bare Mo(110) slab, MoF6 adsorbed on a full inhibitor layer of acetic acid (bound by AcOH → C2H3O* + O* + ½ H2; 3.9 per nm²), supercell area 1.54 nm², p_gas = 10 Pa by transition-state theory on r2SCAN+rVV10 (remark: not checked against measurements; the adsorbed precursor is ionized, so this holds only at about one per cell; with estimated vibrations) → log10 θeq of the intact molecule at 400 °C, neglecting reactions -2.7
bare amorphous HfO2 substrate, MoF6 adsorbed, supercell area 1.19 nm², p_gas = 10 Pa by transition-state theory on HSE06-D3(BJ)//r2SCAN+rVV10 (remark: not checked against measurements; a lower, reacted state exists; includes a rearrangement of the surface; one patch of a glass that a learned potential made) → log10 θeq of the intact molecule at 250 °C, neglecting reactions 0.0